compound  case  method  remark  result
the reaction CH3C(O)2CHC(CH3)O* → CH3C(O)2CHC(CH2)O* + H* on Rh(100)  -  harmonic transition-state theory on rev-vdW-DF2  this method missed its lab check on barriers  log10 of the forward rate constant in s⁻¹ (200 °C) 11.6; log10 of the forward rate constant in s⁻¹ (300 °C) 11.7; log10 of the forward rate constant in s⁻¹ (400 °C) 11.8; log10 of the backward rate constant in s⁻¹ (300 °C, per site at unit coverages) 6.6
the reaction MoOF4* → MoOF3* + F* on Mo(110) precovered with 23.2 B per nm²  1.12 nm² cell  harmonic transition-state theory on rev-vdW-DF2  this method missed its lab check on clean surfaces' barriers; DFT didn't follow the whole path; may be too fast, as any rise to the separated fragments isn't counted  log10 of the forward rate constant in s⁻¹ (200 °C) 10.7; log10 of the forward rate constant in s⁻¹ (300 °C) 11.0; log10 of the forward rate constant in s⁻¹ (400 °C) 11.2; log10 of the reaction probability per collision from the gas (300 °C) -0.7
reaction Cu(CF3C(O)CC(CF3)O)(vtms)* → Cu(vtms)* + CF3C(O)CC(CF3)O* on Al/Cu-terminated θ-CuAl2(101)  vtms: vinyltrimethylsilane, SiC5H12  harmonic transition-state theory on r²SCAN+rVV10//rev-vdW-DF2  the same calculation in rev-vdW-DF2 missed its lab check on barriers; a bond is so stretched that an adsorbate may be little more than its pieces; the saddle has no imaginary mode on a rigid slab  log10 of the forward rate constant in s⁻¹ (200 °C) 12.2; log10 of the forward rate constant in s⁻¹ (300 °C) 12.1; log10 of the forward rate constant in s⁻¹ (400 °C) 12.1
RuCl2(CO)3* → RuCl2(CO)2* + CO* on Ru(0001) precovered with 7.9 O atoms/nm²  cell cross-section 1.02 nm^2  harmonic transition-state theory on optB88-vdW//rev-vdW-DF2  the same calculation in rev-vdW-DF2 missed its lab check on clean surfaces' barriers; may be too fast, as any rise to the separated fragments isn't counted  log10 of the forward rate constant in s⁻¹ (200 °C) 7.0; log10 of the forward rate constant in s⁻¹ (300 °C) 8.0; log10 of the forward rate constant in s⁻¹ (400 °C) 8.7; log10 of the reaction probability per collision from the gas (300 °C, if the layer doesn't block it) 0.0
reaction Ir(EtCp)(chd)* → Ir(cyclo[CH2CHCHCHCHCH])(EtCp)* + H* on Ir(211)  chd: 1,3-cyclohexadiene  harmonic transition-state theory on optB88-vdW//rev-vdW-DF2  the same calculation in rev-vdW-DF2 missed its lab check on barriers; an adsorbate's ring lies on the surface, and has nearly left its metal; DFT didn't follow the whole path  log10 of the forward rate constant in s⁻¹ (200 °C) 11.5; log10 of the forward rate constant in s⁻¹ (300 °C) 11.8; log10 of the forward rate constant in s⁻¹ (400 °C) 11.9; log10 of the backward rate constant in s⁻¹ (300 °C, per site at unit coverages) 0.5